Calculated properties

Formula & Symmetry & System & Functional & Remark & Result \\
\hline
Ba$_{2}$LuBiO$_{6}$ & R-3 & electrons as charge carriers & HSE06 + SOC & - & Seebeck coefficient at 600 K (doping 1e+18 per cm³) -461 μV/K; Seebeck coefficient at 600 K (doping 1e+19 per cm³) -268 μV/K; Seebeck coefficient at 600 K (doping 1e+20 per cm³) -117 μV/K; Seebeck coefficient at 600 K (doping 1e+21 per cm³) -68 μV/K \\
BaP10 & Cmc21 & electrons & HSE06 + SOC & - & Seebeck coefficient at 600 K (doping 1e+18 per cm³) -715 μV/K; Seebeck coefficient at 600 K (doping 1e+19 per cm³) -517 μV/K; Seebeck coefficient at 600 K (doping 1e+20 per cm³) -320 μV/K; Seebeck coefficient at 600 K (doping 1e+21 per cm³) -132 μV/K \\
GeSb2Te4 & Pbam & holes & HSE06 + SOC & - & Seebeck coefficient at 600 K (doping 1e+18 per cm³) 62 μV/K; Seebeck coefficient at 600 K (doping 1e+19 per cm³) 373 μV/K; Seebeck coefficient at 600 K (doping 1e+20 per cm³) 230 μV/K; Seebeck coefficient at 600 K (doping 1e+21 per cm³) 72 μV/K \\
AgSCN & C2/c & electrons & r²SCAN + SOC & - & Seebeck coefficient at 600 K (doping 1e+18 per cm³) -668 μV/K; Seebeck coefficient at 600 K (doping 1e+19 per cm³) -470 μV/K; Seebeck coefficient at 600 K (doping 1e+20 per cm³) -278 μV/K; Seebeck coefficient at 600 K (doping 1e+21 per cm³) -123 μV/K \\
ScAl$_{2}$F$_{9}$ & P-3m1 & holes in the valence band & HSE06 + SOC & - & Seebeck coefficient at 600 K (doping 1e+18 per cm³) 858 μV/K; Seebeck coefficient at 600 K (doping 1e+19 per cm³) 660 μV/K; Seebeck coefficient at 600 K (doping 1e+20 per cm³) 461 μV/K; Seebeck coefficient at 600 K (doping 1e+21 per cm³) 262 μV/K \\
Rb$_{2}$Cr$_{2}$O$_{7}$ (rubidium dichromate) & C2/c & holes in the valence band & HSE06 + SOC & The holes are so heavy that they may hop rather than move in bands, which the calculation assumes & Seebeck coefficient at 600 K (doping 1e+18 per cm³) 838 μV/K; Seebeck coefficient at 600 K (doping 1e+19 per cm³) 640 μV/K; Seebeck coefficient at 600 K (doping 1e+20 per cm³) 441 μV/K; Seebeck coefficient at 600 K (doping 1e+21 per cm³) 243 μV/K \\
ScInS$_{2}$ & R3m & electrons as charge carriers & r²SCAN + SOC & The undoped crystal's own electrons and holes change the coefficient by 10 μV/K or more up to 10¹⁸ per cm³ at 600 K and up to 10¹⁹ at 900 K, and the second set's often at heavier doping and lower temperature too. Those values hang on the gap, and on giving electrons and holes the same relaxation time. r2SCAN usually makes a gap too narrow. HSE06 gives these bands a gap of 0.88 eV & Seebeck coefficient at 600 K (doping 1e+18 per cm³) -449 μV/K; Seebeck coefficient at 600 K (doping 1e+19 per cm³) -426 μV/K; Seebeck coefficient at 600 K (doping 1e+20 per cm³) -239 μV/K; Seebeck coefficient at 600 K (doping 1e+21 per cm³) -102 μV/K \\
Ba$_{3}$Pt$_{2}$ZrO$_{9}$ & P6$_{3}$/mmc & electrons as charge carriers & HSE06 + SOC & - & Seebeck coefficient at 600 K (doping 1e+18 per cm³) -778 μV/K; Seebeck coefficient at 600 K (doping 1e+19 per cm³) -580 μV/K; Seebeck coefficient at 600 K (doping 1e+20 per cm³) -384 μV/K; Seebeck coefficient at 600 K (doping 1e+21 per cm³) -200 μV/K \\
Sr2PdTiO6 & I4/m & electrons & HSE06 + SOC & - & Seebeck coefficient at 600 K (doping 1e+18 per cm³) -649 μV/K; Seebeck coefficient at 600 K (doping 1e+19 per cm³) -451 μV/K; Seebeck coefficient at 600 K (doping 1e+20 per cm³) -259 μV/K; Seebeck coefficient at 600 K (doping 1e+21 per cm³) -95 μV/K \\
La$_{3}$BiO$_{6}$ & R-3 & electrons as charge carriers & r²SCAN + SOC & The electrons are so heavy that they may hop rather than move in bands, which the calculation assumes & Seebeck coefficient at 600 K (doping 1e+18 per cm³) -749 μV/K; Seebeck coefficient at 600 K (doping 1e+19 per cm³) -551 μV/K; Seebeck coefficient at 600 K (doping 1e+20 per cm³) -352 μV/K; Seebeck coefficient at 600 K (doping 1e+21 per cm³) -142 μV/K \\
SrScO(AsO4) & C2/c & electrons & HSE06 + SOC & - & Seebeck coefficient at 600 K (doping 1e+18 per cm³) -491 μV/K; Seebeck coefficient at 600 K (doping 1e+19 per cm³) -296 μV/K; Seebeck coefficient at 600 K (doping 1e+20 per cm³) -123 μV/K \\
Ag$_{2}$CdSiS$_{4}$ & Pmn2$_{1}$ & electrons as charge carriers & r²SCAN + SOC & - & Seebeck coefficient at 600 K (doping 1e+18 per cm³) -393 μV/K; Seebeck coefficient at 600 K (doping 1e+19 per cm³) -205 μV/K; Seebeck coefficient at 600 K (doping 1e+20 per cm³) -68 μV/K \\
hexagonal diplatinum silicide & - & holes in the valence band & HSE06 + SOC & - & Seebeck coefficient at 600 K (doping 1e+18 per cm³) 15 μV/K; Seebeck coefficient at 600 K (doping 1e+19 per cm³) 15 μV/K; Seebeck coefficient at 600 K (doping 1e+20 per cm³) 15 μV/K; Seebeck coefficient at 600 K (doping 1e+21 per cm³) 14 μV/K \\
Al$_{2}$SnS$_{4}$ & Cccm & electrons as charge carriers & r²SCAN + SOC & - & Seebeck coefficient at 600 K (doping 1e+18 per cm³) -603 μV/K; Seebeck coefficient at 600 K (doping 1e+19 per cm³) -405 μV/K; Seebeck coefficient at 600 K (doping 1e+20 per cm³) -219 μV/K; Seebeck coefficient at 600 K (doping 1e+21 per cm³) -103 μV/K \\
YWN$_{3}$ & R3c & electrons as charge carriers & HSE06 + SOC & - & Seebeck coefficient at 600 K (doping 1e+18 per cm³) -678 μV/K; Seebeck coefficient at 600 K (doping 1e+19 per cm³) -480 μV/K; Seebeck coefficient at 600 K (doping 1e+20 per cm³) -284 μV/K; Seebeck coefficient at 600 K (doping 1e+21 per cm³) -100 μV/K \\
BaCaSi & P4/nmm & holes in the valence band & r²SCAN + SOC & The undoped crystal's own electrons and holes change the coefficient by 10 μV/K or more up to 10¹⁸ per cm³ at 300 K, up to 10²⁰ at 600 K and up to 10²⁰ at 900 K, and the second set's often at heavier doping and lower temperature too. Those values, of which some even have their sign reversed, hang on the gap, and on giving electrons and holes the same relaxation time. r2SCAN usually makes a gap too narrow. HSE06 gives these bands a gap of 0.44 eV & Seebeck coefficient at 600 K (doping 1e+18 per cm³) -128 μV/K; Seebeck coefficient at 600 K (doping 1e+19 per cm³) 60 μV/K; Seebeck coefficient at 600 K (doping 1e+20 per cm³) 258 μV/K; Seebeck coefficient at 600 K (doping 1e+21 per cm³) 118 μV/K \\